{"formula": "CaCu2Co2AuGe2O12", "sg": "Pnnn", "xc": "HSE06 hybrid DFT", "computed min. direct gap [eV]": 1.85, "volumetric mass density [g/cc]": 7.22}